First-principles data

formula & space group & method & shear modulus [GPa] & E [GPa] \\
\hline
Mg2NiO3 & No. 71 & r2SCAN+U & 127 & 308 \\
CrNiAs2 & No. 164 & r²SCAN & 58 & 148 \\